DFT results

With r2SCAN+U, we obtain for B₄FeNa₃O₉ (P2₁/m, No. 11) an energy separation to the next valence band of the same spin of 0.00 eV. Calculations on Br₃MoO (P2₁/c, No. 14) with r2SCAN+U+rVV10 yield an energy separation to the next valence band of the same spin of 0.00 eV. Calculations on manganese indium protactinium oxide (MnInPaO₆) (P312, No. 149) with r2SCAN+U yield an energy separation to the next valence band of the same spin of 0.12 eV. Calculations on AsLiNpO₆ (P1̄, No. 2) with r2SCAN yield an energy separation to the next valence band of the same spin of 0.05 eV and an energy offset to the valence-band maximum of the other spin channel of 0.86 eV. Calculations on Ba2MgMo4(P2O7)4 (P1) with r2SCAN+U yield an energy separation to the next valence band of the same spin of 0.71 eV and an energy offset to the valence-band maximum of the other spin channel of 0.27 eV. With r2SCAN+U, we obtain for B₂CoCu₂O₆ (P2₁/c, No. 14) an energy separation to the next valence band of the same spin of 0.00 eV. Calculations on Cs2TlMn2Cl7 (I4/mmm) with r2SCAN+U+rVV10 yield an energy separation to the next valence band of the same spin of 0.00 eV. Calculations on sodium magnesium manganese bromide (NaMg₂MnBr₈) (P2/m, No. 10) with r2SCAN+U+rVV10 yield an energy separation to the next valence band of the same spin of 0.02 eV. With r2SCAN+U, we obtain for Fe₃O₂₄P₆SbV₂ (R3, No. 146) an energy separation to the next valence band of the same spin of 0.00 eV and an energy offset to the valence-band maximum of the other spin channel of 0.27 eV. Calculations on strontium cerium uranium oxide (Sr₂CeUO₆) (P2₁/c, No. 14) with r2SCAN+U yield an energy separation to the next valence band of the same spin of 0.00 eV and an energy offset to the valence-band maximum of the other spin channel of 1.58 eV. With r2SCAN, we obtain for LiScPu2O8 (Cmmm) an energy separation to the next valence band of the same spin of 0.02 eV. With r2SCAN+U, we obtain for zinc manganese iron oxide (Zn₃MnFe₈O₁₆) (P4̄m2, No. 115) an energy separation to the next valence band of the same spin of 0.00 eV. Calculations on sodium thallium vanadium chloride (NaTl₂VCl₆) (C2/m, No. 12) with r2SCAN+U+rVV10 yield an energy separation to the next valence band of the same spin of 0.09 eV. Calculations on O₆Si₂VZn (C2/c, No. 15) with r2SCAN+U yield an energy separation to the next valence band of the same spin of 0.00 eV. With r2SCAN, we obtain for cesium potassium technetium oxide (CsK₂TcO₄) (I4̄2m, No. 121) an energy separation to the next valence band of the same spin of 0.13 eV. With r2SCAN+rVV10, we obtain for Br₂Se₂U (C2/m, No. 12) an energy separation to the next valence band of the same spin of 0.00 eV.